Computed values

orthorhombic CsNa₅Bi₂ in Immm, orthorhombic | r²SCAN+rVV10 | elongation of the Wulff shape 1.05 | Wulff shape flatness 1.13 | Wulff area fraction of the main facet family 22 % | mean specific surface energy of the Wulff polyhedron 0.32 J/m^2 | ΔEf (5 nm particle) -0.357 eV atom⁻¹ | sphericity of the Wulff shape 0.94
trigonal SrBi₂O₆ in P3̄1m, trigonal | r2SCAN | elongation of the Wulff shape 1 | Wulff shape flatness 1.23 | mean specific surface energy of the Wulff polyhedron 0.78 J/m^2 | ΔEf (5 nm particle) -1.388 eV atom⁻¹ | sphericity of the Wulff shape 0.92
Sc3In2Te6 in C2/m | r²SCAN+rVV10 | elongation of the Wulff shape 1.04 | Wulff shape flatness 1.84 | Wulff area fraction of the main facet family 39 % | mean specific surface energy of the Wulff polyhedron 0.38 J/m^2 | ΔEf (5 nm particle) -0.958 eV atom⁻¹ | sphericity of the Wulff shape 0.85
ZrW2 in Fd-3m | r2SCAN | elongation of the Wulff shape 1 | Wulff shape flatness 1 | mean specific surface energy of the Wulff polyhedron 3.159 J/m^2 | ΔEf (5 nm particle) 0.312 eV atom⁻¹ | sphericity of the Wulff shape 0.98
orthorhombic ScHfGaGe₃ in Amm2, orthorhombic | r2SCAN | elongation of the Wulff shape 1.01 | Wulff shape flatness 1.09 | Wulff area fraction of the main facet family 30 % | mean specific surface energy of the Wulff polyhedron 1.24 J/m^2 | ΔEf (5 nm particle) -0.360 eV atom⁻¹ | sphericity of the Wulff shape 0.95